{"formula": "Ta3Ir3RuAl", "sg": "I4/mmm, No. 139", "xc": "GGA-PBEsol", "atomic volume [A^3/atom]": 15.0}